{"compound": "saddle point for breaking the Zr-O bond of the Zr(OH)F2-OZr(OH)3 cluster (ZrO2 model) by the OH⁻ anion in water", "system": "3 further explicit waters, etchant at 1 mol/L, hydrolysis; at this point: Zr-O breaks", "method": "B3LYP-D4/C-PCM", "Zr–O distance to the leaving group [Å]": 3.113, "absolute value of the imaginary frequency [cm-1]": 123}
{"compound": "first intermediate in the aqueous cleavage of the Zr-O bond of ZrF3-OSi(OH)3 (a cluster model of a silicate of Zr) by HF", "system": "3 further explicit waters, etchant at 1 mol/L, a path on which the metal first binds the new group; at this point: with the bond whole and a new group other than water on the metal", "method": "B3LYP-D4/C-PCM", "Zr–O distance to the leaving group [Å]": 2.047}
{"compound": "third transition state for Zr–O bond cleavage in Zr(OH)3-OZr(OH)3 (ZrO2 cluster model) by HF in water", "system": "2 further explicit waters, etchant at 1 mol/L, a path on which the metal first binds the new group; at this point: Zr-O breaks", "method": "B3LYP-D4/C-PCM", "Zr–O distance to the leaving group [Å]": 3.322, "absolute value of the imaginary frequency [cm-1]": 74}